Computed values

| formula | space group | method | remark | result |
|---|---|---|---|---|
| Sc$_{4}$NiRh$_{2}$ | R$\bar{3}$m | r2SCAN | - | Sc 3d PDOS at E$_{F}$ (states/eV/Sc atom) 0.50; Ni 3d PDOS at E$_{F}$ (states/eV/Ni atom) 0.13; Rh 4d PDOS at E$_{F}$ (states/eV/Rh atom) 0.14 |
| La$_{8}$AgSn$_{2}$ | C2/m | r2SCAN | - | reflectance at 450 nm 53 %; reflectance at 550 nm 56 %; reflectance at 633 nm 58 %; reflectance at 650 nm 58 % |
| CaCo2GeC | Cmcm | r2SCAN | - | CIELAB lightness L* 77; a* value -1; CIELAB b* 3; chroma C* 4 |
| La4Sb2AsSe | P2/m | r2SCAN+rVV10 | - | CIELAB lightness L* 64; a* value 0.00; CIELAB b* -3; chroma C* 3 |
| YbSiF7 | P21 | r2SCAN | - | number of electrons in occupied 2p states per F atom 5.6; F 2p-band center vs. VBM (occupied states) -3.10 eV |
| SmCrO4 | I4122 | HSE06 | 4f moments left out | largest magnitude of the magnetisation integrated over one Cr-centred atomic sphere 0.78 Bohr magnetons |
| Ca$_{2}$Ir$_{2}$GeSi | P4mm | r2SCAN | - | real part of the relative permittivity at 633 nm 3.0; absorptive part ε$_{2}$ of the complex permittivity for 633 nm light 15 |
| Sr$_{2}$PbCdCl$_{8}$ | P2/m | r2SCAN+rVV10 | - | hole effective mass at 7° from [101] 1.0 m0; effective mass of holes in the b direction 1.4 m0; hole effective mass at 8° from [10$\bar{1}$] 4.6 m0 |
| RuBr$_{3}$Cl | Cmcm | r2SCAN+rVV10 | - | m*$_{h}$,∥c 1.5 m0; m$_{h}$* along a 11 m0; effective mass of holes in the b direction 19 m0 |
| NaNpO2(OH)2 | P212121 | r2SCAN+U | - | distance between the nearest oxygen and hydrogen atoms 0.97 Å; distance between the nearest neptunium and oxygen atoms 1.87 Å; distance between the nearest sodium and oxygen atoms 2.32 Å |
| Zr$_{2}$Pt$_{2}$Bi | P4/mbm | r2SCAN | - | DOS(E$_{F}$) 0.54 per eV per atom |
| cubic Rh₃TbC | Pm3̄m | r2SCAN | - | interband contribution to ε$_{2}$ at 3 eV 17; interband contribution to ε$_{2}$ at 5 eV 13 |
| Ta$_{2}$NbGe$_{6}$ | C222 | r2SCAN | - | real part of the relative permittivity at 633 nm 24; absorptive part ε$_{2}$ of the complex permittivity for 633 nm light 31 |
| BaZr$_{2}$F$_{11}$ | Ibam | r2SCAN | - | product of resistivity and electron mean free path along the least favourable axis 378 ×10⁻¹⁶ Ω m²; charge-current spin polarization P$_{j}$ -100 % |
| Mg3Cu7Si4 | C2/m | r2SCAN | - | interband contribution to ε$_{2}$ at 3 eV 14; interband contribution to ε$_{2}$ at 5 eV 6.4 |
| Y8P3S4 | C2/m | r2SCAN | - | Y 4d PDOS at E$_{F}$ (states/eV/Y atom) 0.57; P 3p PDOS at E$_{F}$ (states/eV/P atom) 0.085; S 3p PDOS at E$_{F}$ (states/eV/S atom) 0.053 |